Calculated properties

LAK ΔSCF on r²SCAN geometries predicts that a Ga atom (with a share of the trapped electrons; neighbours O at 1.82, 1.91 and 1.92 Å; nearest metal Zn at 2.34 Å; 4.51 Å from the defect) at interstitial H (charge -1; as a hydroxyl; nearest metals Ga at 2.4 Å, Zn at 2.5 Å, Ga at 2.5 Å, Zn at 2.7 Å and Zn at 2.8 Å) in InGaZnO4 quenched into the amorphous state at 3 K ps⁻¹ (remark: not checked against measurements; a learned potential made the glass; it may ionize in a larger cell; metals trap two of the electrons, and in HSE06 such forms are almost never as stable as charge +1; includes a lasting rearrangement of the glass; without the cell's charged background, about 0.2 eV higher per unit of positive charge) has a Ga 2p BE shift vs. mean Ga BE of the defect-free film of -1.20 eV.